formula & symmetry & case & theory & remark & result \\
\hline
silicon (Si) & Fd$\bar{3}$m, No. 227 & (111) cleavage with H occupying interstitial sites on the fracture plane, Γ_H = 1.95 nm⁻² (1 per 4 primitive 2D cells), cell charge q = 0, cut between atomic planes spaced by 2.36 Å, post-cleavage state with H on the geometry-optimized surface & r²SCAN & may be of another magnetic state; may depend on the slab's thickness; may be a surface state & depth of the highest filled level below the vacuum level (of the face with H) 4.71 eV \\
AlN & P63mc & cleavage through a sheet of interstitial H in the (10-10) plane, wurtzite structure, 6.47 H per nm² or 1 per primitive cell of the plane, neutral cell, cut between atomic planes 1.79 Å apart, with Al and N outermost on both sides, with H on the relaxed surface after cleaving & r²SCAN & may depend on the slab's thickness; may be a surface state & depth of the highest filled level below the vacuum level (of the face with H) 3.51 eV \\
lead telluride (PbTe) & Fm$\bar{3}$m, No. 225 & (110) face, 16.2 Å thick slab, relaxed (1×1) surface cell, cleaved between planes 2.31 Å apart, both surfaces terminated by Pb and Te & r²SCAN & may be a surface state & depth of the highest filled level below the vacuum level (the lower of its 2 distinct values) 4.57 eV; depth of the highest filled level below the vacuum level (the higher of its 2 distinct values) 4.95 eV \\